Crystal, Symmetry, Theory, Remark, ΔE relative to P3m1 [meV/atom]
AuPbBi, Fddd, HSE06, doubtful: it includes the strain energy of another functional's geometry, -7.71